Calculated properties

methylated a-SiO2 (SiOCH model) with 2.8 Si-CH3 and 1.4 OH per nm², reaction toluidine → C7H8N* + H* (by N-H scission, opening one of the surface's Si-O bonds; toluidine = p-toluidine), surface cell area 1.45 nm² by ωB97M-V//r2SCAN+rVV10 (remark: r2SCAN+rVV10 missed its lab check on barriers; one patch of a glass that a learned potential made; the slab may have a lower form) → activation energy Ea referenced to the adsorbed state 1.91 eV, TS energy relative to separated reactants 0.81 eV
H-passivated Si(110) with a single H bonded to every outermost Si atom, reaction SnCl4 → SnCl3* + Cl* (opening one of the surface's Si-Si bonds), surface cell area 1.25 nm² by optB88-vdW//r2SCAN+rVV10 (remark: r2SCAN+rVV10 missed its lab check on barriers; a lower path may exist) → activation energy Ea referenced to the adsorbed state 2.04 eV, TS energy relative to separated reactants 1.57 eV